Simulation summary

We ran r²SCAN on H(i)–Zn(Ga) in GaAs (gallium arsenide) (net charge 0 e) (remark: such values missed their lab check, which had only other elements; one k-point can split like atoms by about 0.3 eV) and found that its ΔEB(Ga 2p) relative to the perfect crystal (initial state, mean of 3 atoms 3.8 Å from the defect centre) is 0.05 eV, its ΔEB(Ga 2p) relative to the perfect crystal (initial state, mean of 4 atoms 4.0 Å from the defect centre) is -0.04 eV, its initial-state Ga 2p core-level shift ΔEB with respect to the perfect crystal for the atom at 4.3 Å from the defect centre is -0.07 eV and its ΔEB(Ga 2p) relative to the perfect crystal (initial state, mean of 2 atoms 4.4 Å from the defect centre) is -0.08 eV.